DFT results

With r2SCAN, we obtain for Al₂HfO₅ (#63) a cohesive energy with spin-orbit coupling of 6.82 eV/atom.
Calculations on SrLa2O4 (Fd-3m) with r2SCAN yield an energy of formation of -3.41 eV per atom.
Calculations on ZrCu₂Zn₃ (#191) with r2SCAN yield a resistivity at 300 K of 26.0 μΩ cm.
With r2SCAN+rVV10, we obtain for Cu₄ZrTe₄ (#121) a mean phonon frequency (Cu) of 123 cm-1, a mean phonon frequency (Zr) of 191 cm-1 and a mean phonon frequency (Te) of 119 cm-1.